Simulation summary

- μ-phase Ta7Fe6, (01-12)-oriented surface, outermost layer Ta, subsurface Ta and Fe and, on the other side, outermost layer Ta, subsurface Fe: r2SCAN mean E_surf 3.04 J/m2, average isotropic surface stress (positive = tensile) 3.2 N/m
- rhombohedral potassium zinc arsenide (K4ZnAs2) (space group R-3m, rhombohedral), V_{Zn}, in the growth that favours it most: r²SCAN+rVV10 with HSE06 band edges defect formation enthalpy with the Fermi energy at midgap 0.79 eV
- orthorhombic La-Au-Zn compound La3Au4Zn4 (space group Immm, orthorhombic), (011)-oriented surface, outermost layer LaZn, subsurface Au: r2SCAN surface energy γ 0.93 J/m2
- orthorhombic AsO2 (space group Pnma, orthorhombic), (100)-oriented surface, outermost layer O (out of 3 O), subsurface As, 2 O (out of 3 O) and As, from the bulk band edges: HSE06 ionization potential (IP) 10.09 eV